Simulation summary

| Compound | Symmetry | System | Method | Remark | Result |
|---|---|---|---|---|---|
| Si₅Ge | #119 | - | PBEsol | - | formation energy from the elements 0.01 eV atom⁻¹ |
| AlGa₃N₂As₂ | #156 | - | HSE06 | - | computed band-gap energy 0.00 eV |
| Al5P2AsSb2 | R3m | on the lattice of Ga5P2AsSb2 | r2SCAN | - | minimum optical phonon frequency ω_min at the Γ point (imaginary modes negative) 43.95 cm-1 |
| Ag5Zn | P-6m2 | - | HSE06 | - | computed band-gap energy 0.00 eV |
| Al₃BN₃P | #156 | - | r2SCAN | - | minimum optical phonon frequency ω_min at the Γ point (imaginary modes negative) 145.3 cm-1 |
| La₃Ni₂Au | #123 | cell parameters taken from Y₃Ni₂Au | r2SCAN | - | density of states N(E) averaged over approximately EF ± 0.2 eV 0.898 states/eV per atom |
| Te₄Sb₃AsCl₄ | #8 | under biaxial strain of -3% in the (001) plane, other dimensions fixed | DD-RSH-CAM | - | computed band-gap energy 1.06 eV |
| CoWF6 | R-3 | - | PBEsol+SOC | - | density of states N(E) averaged over approximately EF ± 0.2 eV 0.701 states/eV per atom; highest spin magnetic moment among all atomic sites 2.395 μ_B; magnitude of the largest atomic orbital magnetic moment 0.441 μ_B |
| Rb₂Po | #139 | - | r2SCAN+D3(BJ)-ATM | - | mean atomic volume 54.3 Å3/atom |
| CsRbH₂Br₄ | #97 | - | PBEsol | - | conduction-band effective mass 0.35 mₑ |
| Sc₃TiBi₂P₂ | #156 | - | PBEsol | - | formation energy from the elements -1.06 eV atom⁻¹ |
| Ga₃P₂Sb | #119 | at 3 gigapascals | r2SCAN | - | mean atomic volume 22.0 Å3/atom |
| Cu2BrI | P42cm | - | LDA | - | direction-averaged hole mass mh (harmonic mean) 0.583 mₑ |
| TaOCl₂Br | #12 | - | HSE06+D3(BJ) | - | mean atomic volume 23.4 Å3/atom |
| Pb2Sn2Te3Se | Cm | - | r2SCAN | doubtful | direction-averaged hole mass mh (harmonic mean) 0.088 mₑ |
| CsHgBiF6 | P3 | - | PBEsol | - | elastic stiffness c13 43.28 GPa; elastic stiffness c33 139.6 GPa; elastic stiffness c44 0.91 GPa; polycrystalline Poisson's ratio ν (Hill average) 0.433 |
| TiRhAl₄ | #65 | - | PBEsol | - | mean atomic volume 18.1 Å3/atom |
| niobium(IV) sulfide | #166 | at 1.5 gigapascals | HSE06+D3(BJ) | - | mean atomic volume 17.9 Å3/atom |
| Sr₂Ca₄Te₅Se | #12 | - | HSE06 | doubtful: it includes the strain energy of another functional's geometry | alloy formation enthalpy from the Immm parent compounds SrCa₂Te₃ and SrCa₂Se₃ 10.09 meV/atom |
| BiSbTe2S | P2/m | - | PBE0 | doubtful: it includes the strain energy of another functional's geometry | alloy formation enthalpy from the R3̄m parent compounds Bi₂Te₂S and Sb₂Te₂S 1.783 meV/atom |
| K₂Mg₂PSb | #99 | - | PET-MAD-S 1.6 (machine-learned potential) | without LO-TO splitting | maximum zone-center phonon frequency (no LO-TO splitting) 306 cm-1 |
| LiNbO3-type zinc tin trioxide | - | +1.5% axial strain in the [11̄00] direction | PET-MAD-S 1.6 (machine-learned potential) | - | mean atomic volume 11.3 Å3/atom |
| PtPd₂Zn | #47 | - | HSE06 | - | density of states N(E) averaged over approximately EF ± 0.4 eV 0.584 states/eV per atom |
| NiTa2S6 | P42/mnm | - | PBEsol | - | formation energy from the elements -0.74 eV atom⁻¹ |
| lithium indium ditelluride | #156 | - | r2SCAN+rVV10 | - | conduction-band effective mass 0.36 mₑ |
| CuAl3As2Te2 | P-4m2 | - | r2SCAN+D3(BJ)-ATM | - | computed band-gap energy 1.05 eV |
| WZrS₂Se₂ | #156 | under biaxial strain of +1.6% in the (0001) plane | GFN1-xTB (tight binding) | doubtful: it relaxed to a cell whose proportions differ from the given one's by over 8% | minimum optical phonon frequency ω_min at the Γ point (imaginary modes negative) 19.37 cm-1 |
| TlO₃Cl | #160 | - | HSE06 | doubtful: it relaxed to a cell whose proportions differ from the given one's by over 8% | computed lowest direct band-gap energy E_dir 5.728 eV |
| Mg₂ZnHgS₄ | #111 | - | r2SCAN | - | mean atomic volume 22.6 Å3/atom |
| CsZnTlF4 | I4mm | - | r2SCAN+SOC | - | mean atomic volume 18.2 Å3/atom |
| ZrWFe₂ | #123 | - | r2SCAN | without LO-TO splitting | maximum zone-center phonon frequency (no LO-TO splitting) 229 cm-1 |
| silver iron oxide | #122 | - | r2SCAN+rVV10 | - | highest spin magnetic moment among all atomic sites 3.663 μ_B |